Q: What does r2SCAN meta-GGA give for MoAu$_5$ (space group P$\bar{6}$2m) (+2% equibiaxial strain in (0001), other strain components zero)?
A: The density of states within about 0.2 eV of the Fermi level is 0.547 states/eV per atom, the spin polarisation near the Fermi level is 13.38 %, the largest spin moment on one atom is 1.436 μB, the energy relative to the unstrained cell is 15.22 meV/atom and the mean in-plane stress, positive in tension is 6.347 GPa.

Task: estimate the r2SCAN meta-GGA result for SrMnWO$_6$ (space group P312).
Answer: energy of formation -2.55 eV/atom